Computed values

TaVP2 in Imm2 was studied in r2SCAN (remark: doubtful), where its average DOS within approximately ±0.2 eV of the Fermi level equals 0.212 states/eV per atom.